We ran r²SCAN+rVV10 on tetragonal (P42/nmc) ZrO2 with Ge on 12.5% of the cation sites (stress-free, one quasi-random Zr28Ge4O64 cell) (remark: not checked against measurements; the tetragonal cell is distorted, and is tetragonal only on average) and found that its Hill bulk modulus is 190 GPa and its Hill shear modulus is 53 GPa.
When ZrO₂:Ce (Pca2₁, Ce on 9.38% of cation sites) (no applied stress, one SQS realization with cell contents Zr₂₉Ce₃O₆₄) is calculated with PBEsol (remark: not checked against measurements), the Hill bulk modulus is 206 GPa and the Hill shear modulus is 96 GPa.
We ran r2SCAN on Si-doped polar orthorhombic (Pca2_1) ZrO₂ with Si on 6.25% of cation sites, the dopants filling adjacent cation planes normal to the polar phase's c axis in turn (supercell of Zr₃₀Si₂O₆₄, σij = 0 for all components) (remark: not checked against measurements) and found that its Hill bulk modulus is 173 GPa and its Hill shear modulus is 81 GPa.
We ran r2SCAN on polar orthorhombic (Pca21) Hf0.5Zr0.5O2 with Al on 6.25% of the cation sites, Si on 3.12% of the cation sites and compensating vacancies on 1.56% of the O sites (stress-free, one quasi-random Zr15Hf14Al2SiO63 cell) (remark: not checked against measurements; the polar phase is strongly distorted; uncertain, as one strain is very soft) and found that its Hill bulk modulus is 184 GPa and its Hill shear modulus is 75 GPa.
When Al/P co-substituted HfO₂ (monoclinic, P21/c) with cation fractions of 6.25% and 6.25%, respectively (no applied stress, one SQS realization with cell contents Hf₂₈Al₂P₂O₆₄) is calculated with r²SCAN+rVV10 (remark: not checked against measurements), the Hill bulk modulus is 201 GPa and the Hill shear modulus is 90 GPa.
When tetragonal (P42/nmc) Hf0.5Zr0.5O2 with La on 6.25% of the cation sites, Sc on 6.25% of the cation sites and compensating vacancies on 3.12% of the O sites (stress-free, one quasi-random Hf14Zr14La2Sc2O62 cell) is calculated with r²SCAN+rVV10 (remark: not checked against measurements; the tetragonal cell is distorted, and is tetragonal only on average), the Hill bulk modulus is 196 GPa and the Hill shear modulus is 75 GPa.
When polar orthorhombic (Pca21) ZrO2 with Y on 3.12% of the cation sites, Ga on 3.12% of the cation sites and compensating vacancies on 1.56% of the O sites (stress-free, one quasi-random Zr30YGaO63 cell) is calculated with HSE06 (remark: not checked against measurements), the Hill bulk modulus is 201 GPa and the Hill shear modulus is 97 GPa.
When HfO₂:Sn (Pca2₁, Sn on 12.5% of cation sites) (no applied stress, one SQS realization with cell contents Hf₂₈Sn₄O₆₄) is calculated with r2SCAN (remark: not checked against measurements), the Hill bulk modulus is 170 GPa and the Hill shear modulus is 107 GPa.